| formula | symmetry | case | method | surface energy γ [J m⁻²] |
|---|---|---|---|---|
| GaTi4N3 | P63/mmc | (20-21) surface | DFT (r2SCAN) | 2.3 |